DFT results

* Fe3ScO6 in Cm: r²SCAN+U net magnetic moment 0.00 μB per atom